[r²SCAN] orthorhombic SrGa₃Sn (No. 44): D(EF) with spin-orbit interaction = 0.24 per eV per atom
[r2SCAN+rVV10] monoclinic SnSbSe₃ (No. 11): calculated band gap Eg = 0.0 eV